{"compound": "trigonal HgCdS2", "space_group": "P3m1", "system": "-1.2% biaxial strain in the (10-10) plane", "method": "GGA-PBE", "remark": "without LO-TO splitting", "highest phonon wavenumber at q = 0 (without LO–TO splitting) [1/cm]": 298}